DFT results

AlBiO4 (Cmmm, orthorhombic) by r²SCAN+rVV10 -> atomic volume 11.2 Å³ per atom
C2OTi3 (C2/m, monoclinic) by CHGNet 0.3.0 (machine-learned potential) -> atomic volume 10.2 Å³ per atom
H6K2Mn (Fm-3m, cubic) by PBEsol -> atomic volume 14.6 Å³ per atom
La4Si4TiZr3 (I-42m, tetragonal) by r²SCAN -> atomic volume 24.5 Å³ per atom
AlCdIrSn (Cmc2_1, orthorhombic) by SOGGA -> atomic volume 18.5 Å³ per atom
Ag2Bi3NaS8Zr (C2/m, monoclinic) by r²SCAN -> atomic volume 23.7 Å³ per atom
KLaSn2O6 (P4/mmm) by MACE-MPA-0 (machine-learned potential) -> atomic volume 13.8 Å³ per atom
CuO8P3 (C2/m, monoclinic) by HSE06 -> atomic volume 12.9 Å³ per atom
FeNb2V3 (P6_3/mmc, hexagonal) by r²SCAN -> atomic volume 14.5 Å³ per atom
CuAgSn8 (C222) by r²SCAN -> atomic volume 24.9 Å³ per atom
Sn2Ge2SeS5 (P21) by r²SCAN+rVV10 -> atomic volume 25.0 Å³ per atom
Co2Fe6Ni2PdPt (Cm, monoclinic) by PBEsol -> atomic volume 11.6 Å³ per atom